Computed values

Cs3TeO4F [P-43m], +3% biaxial strain in the (111) plane | HSEsol+SOC | calculated smallest direct gap: 4.916 eV